compound & case & method & remark & result \\
\hline
the aqueous cleavage of the Si-H bond of Si(GeH3)F2-H (a cluster model of SiGe) by water & 3 further explicit waters, in pure water, associative path & LC-ωPBE-D3(BJ)/SMD//B3LYP-D4 & this method missed its lab check; the change with temperature is unreliable & log10(k$_{Eyring}$/s⁻¹) per bond at 80 °C in pure water 1.7; log10(k$_{Eyring}$/s⁻¹) per bond at 160 °C in pure water 2.3 \\
aqueous oxidation of the Si-Si bond of SiH2(SiH3)-SiH3 (a cluster model of silicon) by H2O2 with F⁻ & +3 explicit H2O, [preassociated etchant] = 1 M, stepwise oxidation & LC-ωPBE-D3(BJ)/SMD//B3LYP-D4 & this method missed its lab check; the change with temperature is unreliable & log10 of the Eyring rate constant per bond (s⁻¹) at 80 °C and 1 M preassociated etchant -7.6 \\